Simulation summary

Q: What does DFT-PBEsol give for Ge₂MgN₄Sn [No. 8] (+2.4% (001) biaxial strain, out-of-plane dimension fixed)?
A: The mean distance to the nearest neighbour is 1.925 Å, the shortest distance from N to its first shell of neighbours is 1.823 Å and the longest distance from N to its first shell of neighbours is 2.072 Å.

Task: estimate the PBE+D3(BJ) result for HfZrNbS6 [P3m1] (+1.2% shear strain between [1-100] and [11-20]).
Answer: mean distance to the nearest neighbour 2.516 Å, shortest distance from Hf to its first shell of neighbours 2.515 Å and longest distance from Hf to its first shell of neighbours 2.525 Å

Q: What does DFT-PBE give for Co₂P (dicobalt phosphide) [No. 225] (constrained to the Rh₂P lattice)?
A: The mean distance to the nearest neighbour is 2.400 Å and the mean distance from the Co site to its 4 nearest neighbours is 2.400 Å.

Q: What does DFT-PBE give for an isolated sheet of GeO₂ (germanium dioxide)?
A: The mean distance to the nearest neighbour is 1.803 Å, the height between the outermost atoms is 1.982 Å, the lattice constant a is 3.012 Å and the mean distance from the O site to its 2 nearest neighbours is 1.803 Å.

Q: What does DFT-PBEsol give for HfZrN [Cmmm] (-2.4% biaxial strain in the (100) plane, other dimensions held)?
A: The mean distance to the nearest neighbour is 2.197 Å, the shortest distance from N to its first shell of neighbours is 2.195 Å and the longest distance from N to its first shell of neighbours is 2.204 Å.

Task: estimate the DFT-PBEsol result for CoFeNiPd [No. 47] (+3% (100) biaxial strain, out-of-plane dimension fixed).
Answer: mean distance to the nearest neighbour 2.563 Å, shortest distance from Ni to its first shell of neighbours 2.563 Å and longest distance from Ni to its first shell of neighbours 2.648 Å

Q: What does DFT (LDA) give for ordered Zr₀.₅Ti₀.₅N [No. 166] (+2% (0001) biaxial strain, out-of-plane dimension fixed)?
A: The mean distance to the nearest neighbour is 2.189 Å, the shortest distance from Ti to its first shell of neighbours is 2.166 Å and the longest distance from Ti to its first shell of neighbours is 2.166 Å.

Task: estimate the DFT-PBEsol result for Fe2GeC4 [Fd-3m] (on the lattice of Fe2GeO4).
Answer: mean distance to the nearest neighbour 1.969 Å and mean distance from the C site to its first shell of neighbours 1.955 Å

Q: What does DFT-PBEsol give for In7Sn [P-6m2] (remark: doubtful)?
A: The mean distance to the nearest neighbour is 3.282 Å, the lattice constant a is 6.583 Å and the lattice constant c is 5.447 Å.

Task: estimate the DFT-PBE result for an isolated sheet of CdO (cadmium oxide) (in-plane εxx = εyy = -1.2%).
Answer: mean distance to the nearest neighbour 2.231 Å, height between the outermost atoms 0.569 Å, shortest distance from Cd to its first shell of neighbours 2.231 Å and longest distance from Cd to its first shell of neighbours 2.231 Å

Q: What does DFT-PBEsol give for Au₅Pt₆Zn [No. 187] (+1.6% (10-10) biaxial strain, out-of-plane dimension fixed)?
A: The mean distance to the nearest neighbour is 2.755 Å, the shortest distance from Pt to its first shell of neighbours is 2.630 Å and the longest distance from Pt to its first shell of neighbours is 2.960 Å.

Task: estimate the DFT-PBEsol result for Al₆As₅GaSb₂ [No. 160] (+1.6% (0001) biaxial strain, out-of-plane dimension fixed).
Answer: mean distance to the nearest neighbour 2.504 Å, shortest distance from Al to its first shell of neighbours 2.474 Å and longest distance from Al to its first shell of neighbours 2.673 Å

Task: estimate the DFT-PBE result for O₄RuV [No. 65] (+2% (001) biaxial strain, out-of-plane dimension fixed).
Answer: mean distance to the nearest neighbour 1.948 Å, shortest distance from V to its first shell of neighbours 1.924 Å and longest distance from V to its first shell of neighbours 1.950 Å

Q: What does DFT-PBEsol give for an isolated sheet of MoS₄Ti?
A: The mean distance to the nearest neighbour is 2.392 Å, the height between the outermost atoms is 3.070 Å, the lattice constant a is 3.187 Å, the lattice constant b is 5.611 Å and the mean distance from the Ti site to its 6 nearest neighbours is 2.412 Å.

Q: What does DFT-PBE give for Al₆CoIr₅ [No. 65] (uniaxially strained by +2% along [100], zero transverse strain)?
A: The mean distance to the nearest neighbour is 2.567 Å, the shortest distance from Co to its first shell of neighbours is 2.545 Å and the longest distance from Co to its first shell of neighbours is 2.604 Å.

Q: What does DFT-PBE give for Co₂C (dicobalt carbide) [No. 58] (+3.6% (001) biaxial strain, out-of-plane dimension fixed)?
A: The mean distance to the nearest neighbour is 1.915 Å, the shortest distance from C to its first shell of neighbours is 1.915 Å and the longest distance from C to its first shell of neighbours is 1.960 Å.

Task: estimate the DFT (LDA) result for ordered W₀.₅Mo₀.₅Si₂ [No. 65] (+3% (100) biaxial strain, out-of-plane dimension fixed).
Answer: mean distance to the nearest neighbour 2.603 Å, shortest distance from W to its first shell of neighbours 2.603 Å and longest distance from W to its first shell of neighbours 2.693 Å

Task: estimate the DFT-PBE result for HfSi₂Ti₂ [No. 139] (+2.4% (110) biaxial strain, out-of-plane dimension fixed).
Answer: mean distance to the nearest neighbour 2.567 Å, shortest distance from Ti to its first shell of neighbours 2.614 Å and longest distance from Ti to its first shell of neighbours 2.746 Å

Q: What does DFT-PBE give for C₂HfSn [No. 8] (+4.5% [010]/[001] shear strain)?
A: The mean distance to the nearest neighbour is 2.181 Å, the shortest distance from Hf to its first shell of neighbours is 2.172 Å and the longest distance from Hf to its first shell of neighbours is 2.195 Å.

Task: estimate the DFT-PBEsol result for A-type Y2O3 [P-3m1] (+2% biaxial strain in the (10-10) plane, other dimensions held).
Answer: mean distance to the nearest neighbour 2.276 Å, shortest distance from O to its first shell of neighbours 2.206 Å and longest distance from O to its first shell of neighbours 2.602 Å

Task: estimate the PBE+D3(BJ) result for nevskite (bismuth monoselenide) [No. 164] (-4.5% (0001) biaxial strain, out-of-plane dimension fixed).
Answer: mean distance to the nearest neighbour 2.883 Å, shortest distance from Se to its first shell of neighbours 2.820 Å and longest distance from Se to its first shell of neighbours 3.015 Å

Task: estimate the rev-vdW-DF2 result for Ga3SbB2N6 [P3m1] (on the lattice of Ga3AlB2N6).
Answer: mean distance to the nearest neighbour 1.861 Å and mean distance from the Sb site to its 4 nearest neighbours 2.294 Å

Q: What does r²SCAN+rVV10 give for BN₂Sc [No. 187] (constrained to the AlBN₂ lattice)?
A: The mean distance to the nearest neighbour is 1.651 Å and the mean distance from the Sc site to its 3 nearest neighbours is 1.651 Å.

Task: estimate the DFT (r2SCAN) result for CuPb₂Sn₂ [No. 37] (constrained to the AuPb₂Sn₂ lattice).
Answer: mean distance to the nearest neighbour 2.882 Å and mean distance from the Cu site to its 8 nearest neighbours 2.896 Å